Computed values

## ScAlN2 (space group P4/mmm), +3% biaxial strain in the (100) plane
PW91 results
remark: without LO-TO splitting
ω$_{max}$(Γ): 559 cm⁻¹

## Ni3Sn (space group Fm-3m)
PBE results
lattice parameter a: 5.937 Å
ρ$_{calc}$: 9.358 g/cc
mean distance to the closest neighbouring atom: 2.571 Å
measured: a = 5.98 Å (Fe3Al type (D0_3))

## ordered TiSi$_{0.75}$Ge$_{0.25}$ (space group P2/m), +0.5% biaxial strain in the (001) plane
PBEsol results
D(E) averaged from about 0.2 eV below to about 0.2 eV above E$_{F}$: 0.541 states/eV per atom

## MnCl$_{2}$ (space group P$\bar{3}$m1)
rVV10 results
remark: not the ground state
ρ$_{calc}$: 3.062 g/cc
mean distance to the closest neighbouring atom: 2.556 Å
lattice parameter a: 3.705 Å
unit-cell edge length c: 5.740 Å
average nearest-neighbor distance at the 6-coordinate Mn site: 2.556 Å
measured: MnCl2 (scacchite, R-3m): density 2.98 g/cm³ (specific gravity)

## HfZrPb$_{2}$O$_{6}$ (space group R3m)
HSE06@PBE results
calculated min. direct gap: 4.086 eV

## Ta2NbMo2C5 (space group I4/mmm)
PBE results
lattice parameter a: 3.133 Å
unit-cell edge length c: 22.27 Å
ρ$_{calc}$: 10.74 g/cc
mean distance to the closest neighbouring atom: 2.204 Å

## Al3PAs2 (space group Cmc21), -1.5% uniaxial strain along [010]
PBEsol results
minimum optical phonon frequency ω$_{min}$ at the Γ point (imaginary modes negative): 72.91 cm⁻¹
direction-averaged optical dielectric constant: 9.148
orientationally averaged refractive index in the long-wavelength limit: 3.025

## Cr3RuAs4 (space group P2/m)
r2SCAN results
D(E) averaged from about 0.2 eV below to about 0.2 eV above E$_{F}$: 0.442 states/eV per atom
spin polarization ratio near the Fermi energy: 40.98 %
max. atomic spin moment m$_{s}$: 2.820 μB

## Si$_{2}$CGe (space group P$\bar{4}$m2), -2% biaxial strain in the (001) plane
PBE results
remark: doubtful
E(ε) − E(0): 8.450 meV/atom

## Ni$_{5}$PtGe$_{2}$Si$_{4}$ (space group Pm), +1.5% biaxial strain in the (010) plane
PBEsol results
volume: 12.5 Å³/atom

## Sr2Fe2O5 (space group P4/mmm), no spin
PBE results
lattice parameter a: 5.324 Å
unit-cell edge length c: 3.848 Å
ρ$_{calc}$: 5.586 g/cc
mean distance to the closest neighbouring atom: 2.039 Å

## Ni$_{2}$PtFe$_{3}$ (space group C2/m), +1% biaxial strain in the (001) plane
EAM (force field) results
volume: 11.6 Å³/atom

## ordered Sc$_{0.5}$In$_{0.5}$N (space group R$\bar{3}$m), +2.4% biaxial strain in the (0001) plane
PBE results
calculated bandgap: 1.95 eV

## rutile-type MnF$_{2}$, +1.2% biaxial strain in the (001) plane
PBEsol results
remark: not the ground state
max. atomic spin moment m$_{s}$: 4.480 μB
E(ε) − E(0): 0.892 meV/atom
mean in-plane normal stress in the tension-positive convention: 1.272 GPa
measured: unstrained MnF2 (rutile, P42/mnm): ordered moment 5 μB (for Mn)

## Gd2O2Se (space group P-3m1), -0.75% uniaxial strain along [0001]
HSE06 results
max. atomic spin moment m$_{s}$: 6.867 μB

## Zn$_{4}$CdMg$_{3}$O$_{8}$ (space group Pm)
vdW-DF2 results
calculated bandgap: 1.71 eV